N12 predicts that manganese replacing scandium (Mn(Sc)) in orthorhombic Zn4NiSc in Pmma (substituted fraction x = 1/4) (remark: doubtful: it includes the strain energy of another functional's geometry) has a substitutional energy of 2.1 eV.
HSE predicts that antimony replacing germanium (Sb(Ge)) in triclinic Y6Ge2SnSe3 in P-1 (substituted fraction x = 1/6) has a D(E) averaged from about 0.4 eV below to about 0.4 eV above EF of 0.150 states/eV per atom.
HSE predicts that YSc6Se7S in P-4m2 (middle pair) (remark: doubtful: it includes the strain energy of another functional's geometry) has a binding energy Eb of the defect pair (negative for attraction) of 0.456 eV.
PBEsol+SOC gives the (11-20) surface of Po in R-3m (11.9 Å film) (remark: doubtful) a D(E) averaged from about 0.2 eV below to about 0.2 eV above EF of 0.520 states/eV per atom.
PET-OMat-S (machine-learned potential) predicts that a neutral germanium vacancy (V(Ge)) (site 5 of 10) in triclinic Ge10Si5C in P1 (32-atom supercell, referenced to the pure elements) has a formation energy of 2.3 eV.
GGA-PBEsol gives the tetragonal YC2 (001) surface (6.1 Å slab) a D(E) averaged from about 0.2 eV below to about 0.2 eV above EF of 0.282 states/eV per atom.
SOGGA predicts that 1T-TiSe2 in P-3m1 has a D(E) averaged from about 0.4 eV below to about 0.4 eV above EF of 0.366 states/eV per atom.
PET-OMat-S (machine-learned potential) predicts that Cr3Co in Cmcm has an arithmetic mean of the Voigt and Reuss shear moduli of 88.31 GPa, a Young's modulus (Voigt–Reuss–Hill average) of 222.6 GPa, a VRH Poisson's ratio of 0.260, an aggregate compressional wave velocity VP of 5.913 km/s, a polycrystalline transverse sound velocity of 3.366 km/s and a θD from the mean sound velocity of 494.3 K.